## Si(100)-(2×1), with one F on each dimer atom, etch step F2(g) → F (on a further Si) + F (on the site's neighbour Si and a further Si), with the surface's Si-Si parted (the first reaction of F2 near the C-Si back bond of (*Si)2CF2; once the site has reacted with 1 F2; C in place of the reacting Si atom), 1.18 nm² cell
r2SCAN+rVV10 results
remark: its k-points omit Γ, so the gap may be too wide
calculated gap of the thin slab with its surface states (before the step): 1.45 eV
calculated gap of the thin slab with its surface states (with the products adsorbed): 1.31 eV

## α-cristobalite SiO2(101) surface with 4.9 single silanol groups/nm², reaction O-H* + SiH3(NiPr2) → O-SiH2(NiPr2)* + H2 (first ligand exchange), 1.63 nm² cell
r2SCAN+rVV10 results
calculated gap of the thin slab with its surface states (before the step): 6.71 eV
calculated gap of the thin slab with its surface states (at the transition state): 4.81 eV
calculated gap of the thin slab with its surface states (after the step, with any gaseous product gone): 4.95 eV